Formula & Symmetry & Functional & Result \\
\hline
orthorhombic VWCr & Cmcm & r2SCAN meta-GGA & spectral reflectance R(λ) at 450 nm 59 %; spectral reflectance R(λ) at 550 nm 58 %; spectral reflectance R(λ) at 633 nm 57 %; spectral reflectance R(λ) at 650 nm 57 % \\
orthorhombic NiPd$_5$Au$_2$ & Pbam & r2SCAN meta-GGA & local magnetic moment on Ni 1.25 μB \\